According to ωB97X-D3(BJ), gaseous Y(tBu)Cl2 (name: (tert-butyl)dichloroyttrium) has a ZPE of 3.307 eV.
At the r²SCAN level, Pt substituting for Al at the (112) antiphase boundary in NiAl in Pm3̄m, no. 221 (one half-crystal displaced by 1/2[111̄] relative to the other) (remark: not checked against measurements; may be too low, as whole planes slid) shows a ΔE_seg (site adjacent to the fault plane, nearest position, negative = segregation favored) of -0.800 eV.